According to r2SCAN+DMFT at 600 K with a fixed double counting, paramagnetic, rhombohedral Ti5Co8Rh2In5 (R-3m, #166) has a DMFT-calculated electronic gap of the paramagnet of 0.0 eV, a largest instantaneous local magnetic moment along one axis from DMFT of 1.57 Bohr magnetons and a maximum persistent local magnetic moment along one axis in the paramagnetic state (DMFT) of 0.53 Bohr magnetons.
According to r2SCAN+DMFT at 600 K with J = 0.1 eV and a fixed double counting, paramagnetic, monoclinic KTlHfTiTe4 (P2/m, #10) (j: 0.1, double counting: fixed, bands: r2scan, kelvin: 600) has a DMFT-calculated electronic gap of the paramagnet of 0.0 eV, a maximum persistent local magnetic moment along one axis in the paramagnetic state (DMFT) of 1.06 Bohr magnetons and a largest instantaneous local magnetic moment along one axis from DMFT of 1.62 Bohr magnetons.
At the PBEsol+DMFT at 300 K with a fixed double counting, paramagnetic level, Ti6Mo2Mn11 (P-6m2) (double counting: fixed, bands: pbesol, kelvin: 300) shows a DMFT-calculated electronic gap of the paramagnet of 0.0 eV, a DMFT mass renormalization of 1.94, a DMFT Sommerfeld coefficient per mole of formula units of 179.4 mJ/(mol K²), a maximum persistent local magnetic moment along one axis in the paramagnetic state (DMFT) of 0.61 Bohr magnetons and a largest instantaneous local magnetic moment along one axis from DMFT of 2.25 Bohr magnetons.
According to PBEsol+DMFT at 600 K with a fixed double counting, paramagnetic, Pd3S2 (R32) has a DMFT-calculated electronic gap of the paramagnet of 0.0 eV, a DMFT mass renormalization of 1.10, a DMFT Sommerfeld coefficient per mole of formula units of 4.9 mJ/(mol K²), a largest instantaneous local magnetic moment along one axis from DMFT of 0.86 Bohr magnetons and a maximum persistent local magnetic moment along one axis in the paramagnetic state (DMFT) of 0.04 Bohr magnetons.
According to PBEsol+DMFT at 600 K with a fixed double counting, paramagnetic, cubic La12Fe6Sb (Im-3, #204) (double counting: fixed, bands: pbesol, kelvin: 600) has a DMFT-calculated electronic gap of the paramagnet of 0.0 eV, a DMFT mass renormalization of 2.24, a DMFT Sommerfeld coefficient per mole of formula units of 236.2 mJ/(mol K²), a maximum persistent local magnetic moment along one axis in the paramagnetic state (DMFT) of 1.19 Bohr magnetons and a largest instantaneous local magnetic moment along one axis from DMFT of 2.10 Bohr magnetons.
According to r2SCAN+DMFT at 600 K with a fixed double counting, paramagnetic, trigonal MgVMo3N6 (P-31m, #162) (double counting: fixed, bands: r2scan, kelvin: 600) has a DMFT-calculated electronic gap of the paramagnet of 0.0 eV, a DMFT mass renormalization of 1.50, a DMFT Sommerfeld coefficient per mole of formula units of 11.1 mJ/(mol K²), a maximum persistent local magnetic moment along one axis in the paramagnetic state (DMFT) of 0.53 Bohr magnetons and a largest instantaneous local magnetic moment along one axis from DMFT of 1.76 Bohr magnetons.
At the r2SCAN+DMFT at 600 K with a fixed double counting, paramagnetic level, rhombohedral Ti3Mo (R-3m, #166) (double counting: fixed, bands: r2scan, kelvin: 600) shows a DMFT-calculated electronic gap of the paramagnet of 0.0 eV, a DMFT mass renormalization of 1.26, a maximum persistent local magnetic moment along one axis in the paramagnetic state (DMFT) of 0.42 Bohr magnetons and a largest instantaneous local magnetic moment along one axis from DMFT of 1.74 Bohr magnetons.
In the lab, Fe5Si3 (P63/mcm) shows a band gap of 0 eV (metallic, no gap). According to PBEsol+DMFT at 600 K with a fixed double counting, paramagnetic, tetragonal Fe5Si3 (I4/mcm, #140) (double counting: fixed, bands: pbesol, kelvin: 600) has a DMFT-calculated electronic gap of the paramagnet of 0.0 eV, a DMFT mass renormalization of 2.21, a DMFT Sommerfeld coefficient per mole of formula units of 64.8 mJ/(mol K²), a maximum persistent local magnetic moment along one axis in the paramagnetic state (DMFT) of 0.99 Bohr magnetons and a largest instantaneous local magnetic moment along one axis from DMFT of 1.93 Bohr magnetons.
At the PBEsol+DMFT at 600 K with a fixed double counting, paramagnetic level, TiMn2 Laves phase (double counting: fixed, bands: pbesol, kelvin: 600) shows a DMFT-calculated electronic gap of the paramagnet of 0.0 eV, a DMFT mass renormalization of 1.90, a DMFT Sommerfeld coefficient per mole of formula units of 25.3 mJ/(mol K²), a maximum persistent local magnetic moment along one axis in the paramagnetic state (DMFT) of 1.00 Bohr magnetons and a largest instantaneous local magnetic moment along one axis from DMFT of 2.34 Bohr magnetons.
According to PBEsol+DMFT at 600 K with a fixed double counting, paramagnetic, TiMo4Fe3 (R-3m) (double counting: fixed, kelvin: 600) has a DMFT-calculated electronic gap of the paramagnet of 0.0 eV, a DMFT mass renormalization of 2.90, a DMFT Sommerfeld coefficient per mole of formula units of 110.7 mJ/(mol K²), a maximum persistent local magnetic moment along one axis in the paramagnetic state (DMFT) of 1.20 Bohr magnetons and a largest instantaneous local magnetic moment along one axis from DMFT of 2.05 Bohr magnetons.
At the r2SCAN+DMFT at 600 K with a fixed double counting, paramagnetic level, rhombohedral NiMoN2 (R3m, #160) (double counting: fixed, bands: r2scan, kelvin: 600) shows a DMFT-calculated electronic gap of the paramagnet of 0.0 eV, a maximum persistent local magnetic moment along one axis in the paramagnetic state (DMFT) of 1.33 Bohr magnetons and a largest instantaneous local magnetic moment along one axis from DMFT of 1.66 Bohr magnetons.
Experimentally, RhBi2 (phase not stated) has a band gap of 0 eV (a metal, no gap). According to PBEsol+DMFT at 600 K with a fixed double counting, paramagnetic, triclinic RhBi2 (P-1, #2) has a DMFT-calculated electronic gap of the paramagnet of 0.0 eV, a DMFT mass renormalization of 1.00, a DMFT Sommerfeld coefficient per mole of formula units of 1.4 mJ/(mol K²), a largest instantaneous local magnetic moment along one axis from DMFT of 1.15 Bohr magnetons and a maximum persistent local magnetic moment along one axis in the paramagnetic state (DMFT) of 0.00 Bohr magnetons.
At the PBEsol+DMFT at 600 K with a fixed double counting, paramagnetic level, tetragonal LuScCr4Si4 (P4/mmm, #123) (double counting: fixed, bands: pbesol, kelvin: 600) shows a DMFT-calculated electronic gap of the paramagnet of 0.0 eV, a DMFT mass renormalization of 3.47, a DMFT Sommerfeld coefficient per mole of formula units of 141.8 mJ/(mol K²), a DMFT persistent local moment of 1.82 Bohr magnetons and an instantaneous local moment (DFT+DMFT) of 2.66 Bohr magnetons.
According to PBEsol+DMFT at 600 K with a fixed double counting, paramagnetic, cubic WMoMn2 (Fm-3m, #225) has a DMFT-calculated electronic gap of the paramagnet of 0.0 eV, a DMFT mass renormalization of 2.24, a DMFT Sommerfeld coefficient per mole of formula units of 52.8 mJ/(mol K²), a largest instantaneous local magnetic moment along one axis from DMFT of 2.19 Bohr magnetons and a maximum persistent local magnetic moment along one axis in the paramagnetic state (DMFT) of 1.12 Bohr magnetons.
At the r2SCAN+DMFT at 600 K with a fixed double counting, paramagnetic level, tetragonal Ba2Fe3CdAs4 (P4/nmm, #129) (double counting: fixed, bands: r2scan, kelvin: 600) shows a DMFT-calculated electronic gap of the paramagnet of 0.0 eV, a DMFT mass renormalization of 1.50, a DMFT Sommerfeld coefficient per mole of formula units of 15.1 mJ/(mol K²), a maximum persistent local magnetic moment along one axis in the paramagnetic state (DMFT) of 0.38 Bohr magnetons and a largest instantaneous local magnetic moment along one axis from DMFT of 1.83 Bohr magnetons.
According to r2SCAN+DMFT at 600 K with a fixed double counting, paramagnetic, MnTiN (P4/nmm) (double counting: fixed, bands: r2scan, kelvin: 600) has a DMFT-calculated electronic gap of the paramagnet of 0.0 eV, a maximum persistent local magnetic moment along one axis in the paramagnetic state (DMFT) of 0.88 Bohr magnetons and a largest instantaneous local magnetic moment along one axis from DMFT of 2.27 Bohr magnetons.
According to PBEsol+DMFT at 600 K with a fixed double counting, paramagnetic, Nb4MnC4 (I4/m) (double counting: fixed, bands: pbesol, kelvin: 600) has a DMFT-calculated electronic gap of the paramagnet of 0.0 eV, a maximum persistent local magnetic moment along one axis in the paramagnetic state (DMFT) of 2.77 Bohr magnetons and a largest instantaneous local magnetic moment along one axis from DMFT of 3.12 Bohr magnetons.
At the PBEsol+DMFT at 600 K with a fixed double counting, paramagnetic level, hexagonal Hf2Mn3Al (P63/mmc, #194) (double counting: fixed, bands: pbesol, kelvin: 600) shows a DMFT-calculated electronic gap of the paramagnet of 0.0 eV, a DMFT mass renormalization of 1.53, a DMFT Sommerfeld coefficient per mole of formula units of 17.6 mJ/(mol K²), a maximum persistent local magnetic moment along one axis in the paramagnetic state (DMFT) of 0.53 Bohr magnetons and a largest instantaneous local magnetic moment along one axis from DMFT of 2.08 Bohr magnetons.
At the r2SCAN+DMFT at 600 K with a fixed double counting, paramagnetic level, hexagonal ScNi3H (P63/mmc, #194) shows a DMFT-calculated electronic gap of the paramagnet of 0.0 eV, a largest instantaneous local magnetic moment along one axis from DMFT of 0.96 Bohr magnetons and a maximum persistent local magnetic moment along one axis in the paramagnetic state (DMFT) of 0.03 Bohr magnetons.
According to PBEsol+DMFT at 600 K with a fixed double counting, paramagnetic, Ti5Co2Pd13 (P4/m) (double counting: fixed, bands: pbesol, kelvin: 600) has a DMFT-calculated electronic gap of the paramagnet of 0.0 eV, a DMFT mass renormalization of 1.56, a DMFT Sommerfeld coefficient per mole of formula units of 32.5 mJ/(mol K²), a maximum persistent local magnetic moment along one axis in the paramagnetic state (DMFT) of 0.48 Bohr magnetons and a largest instantaneous local magnetic moment along one axis from DMFT of 1.61 Bohr magnetons.
At the r2SCAN+DMFT at 600 K with J = 1 eV and a fixed double counting, paramagnetic level, cubic WMn (Pm-3m, #221) (j: 1.0, double counting: fixed, bands: r2scan, kelvin: 600) shows a DMFT-calculated electronic gap of the paramagnet of 0.0 eV, a maximum persistent local magnetic moment along one axis in the paramagnetic state (DMFT) of 0.96 Bohr magnetons and a largest instantaneous local magnetic moment along one axis from DMFT of 2.11 Bohr magnetons.
At the r2SCAN+DMFT at 600 K with a fixed double counting, paramagnetic level, Nb2Fe (Cmmm) (double counting: fixed, bands: r2scan, kelvin: 600) shows a DMFT-calculated electronic gap of the paramagnet of 0.0 eV, a maximum persistent local magnetic moment along one axis in the paramagnetic state (DMFT) of 0.95 Bohr magnetons and a largest instantaneous local magnetic moment along one axis from DMFT of 2.00 Bohr magnetons.
According to r2SCAN+DMFT at 600 K with a fixed double counting, paramagnetic, rhombohedral Mn3RuSi4 (R3, #146) (double counting: fixed, bands: r2scan, kelvin: 600) has a DMFT-calculated electronic gap of the paramagnet of 0.0 eV, a maximum persistent local magnetic moment along one axis in the paramagnetic state (DMFT) of 0.69 Bohr magnetons and a largest instantaneous local magnetic moment along one axis from DMFT of 1.96 Bohr magnetons.
According to PBEsol+DMFT at 600 K with a fixed double counting, paramagnetic, orthorhombic CrCoSi (Pnma, #62) (double counting: fixed, bands: pbesol, kelvin: 600) has a DMFT-calculated electronic gap of the paramagnet of 0.0 eV, a DMFT persistent local moment of 2.39 Bohr magnetons and an instantaneous local moment (DFT+DMFT) of 2.97 Bohr magnetons.
At the r2SCAN+DMFT at 600 K with no U on the anions and a fixed double counting, paramagnetic level, tetragonal CsTi2BiTe (I4mm, #107) (double counting: fixed, bands: r2scan, kelvin: 600) shows a DMFT-calculated electronic gap of the paramagnet of 0.0 eV, a maximum persistent local magnetic moment along one axis in the paramagnetic state (DMFT) of 0.74 Bohr magnetons and a largest instantaneous local magnetic moment along one axis from DMFT of 1.73 Bohr magnetons.
At the r2SCAN+DMFT at 600 K with a fixed double counting, paramagnetic level, VPdGe (Pnma) (double counting: fixed, bands: r2scan, kelvin: 600) shows a DMFT-calculated electronic gap of the paramagnet of 0.0 eV, a maximum persistent local magnetic moment along one axis in the paramagnetic state (DMFT) of 1.17 Bohr magnetons and a largest instantaneous local magnetic moment along one axis from DMFT of 2.24 Bohr magnetons.
According to PBEsol+DMFT at 600 K with a fixed double counting, paramagnetic, trigonal K9Ti9SbTe17 (P3m1, #156) (double counting: fixed, kelvin: 600) has a DMFT-calculated electronic gap of the paramagnet of 0.0 eV, a DMFT mass renormalization of 1.80, a DMFT Sommerfeld coefficient per mole of formula units of 194.5 mJ/(mol K²), a maximum persistent local magnetic moment along one axis in the paramagnetic state (DMFT) of 0.80 Bohr magnetons and a largest instantaneous local magnetic moment along one axis from DMFT of 1.68 Bohr magnetons.
At the r2SCAN+DMFT at 600 K with a fixed double counting, paramagnetic level, Mn2Ge (P63/mmc) shows a DMFT-calculated electronic gap of the paramagnet of 0.0 eV, a largest instantaneous local magnetic moment along one axis from DMFT of 3.51 Bohr magnetons and a maximum persistent local magnetic moment along one axis in the paramagnetic state (DMFT) of 3.30 Bohr magnetons.
According to r2SCAN+DMFT at 600 K with a fixed double counting, paramagnetic, tetragonal Ti4Mn4Al (I4mm, #107) has a DMFT-calculated electronic gap of the paramagnet of 0.0 eV, a largest instantaneous local magnetic moment along one axis from DMFT of 2.29 Bohr magnetons and a maximum persistent local magnetic moment along one axis in the paramagnetic state (DMFT) of 1.30 Bohr magnetons.
At the r2SCAN+DMFT at 600 K with a fixed double counting, paramagnetic level, orthorhombic Co7Ge (Cmcm, #63) (double counting: fixed, bands: r2scan, kelvin: 600) shows a DMFT-calculated electronic gap of the paramagnet of 0.0 eV, a maximum persistent local magnetic moment along one axis in the paramagnetic state (DMFT) of 0.86 Bohr magnetons and a largest instantaneous local magnetic moment along one axis from DMFT of 1.59 Bohr magnetons.
According to r2SCAN+DMFT at 600 K with a fixed double counting, paramagnetic, cubic ZrNbMn4 (F-43m, #216) (double counting: fixed, bands: r2scan, kelvin: 600) has a DMFT-calculated electronic gap of the paramagnet of 0.0 eV.
According to PBEsol+DMFT at 600 K with a fixed double counting, paramagnetic, hexagonal Mn2BN (P63/mmc, #194) (double counting: fixed, bands: pbesol, kelvin: 600) has a DMFT-calculated electronic gap of the paramagnet of 0.0 eV, a DMFT mass renormalization of 1.83, a DMFT Sommerfeld coefficient per mole of formula units of 14.8 mJ/(mol K²), a DMFT persistent local moment of 0.68 Bohr magnetons and a largest instantaneous local magnetic moment along one axis from DMFT of 2.10 Bohr magnetons.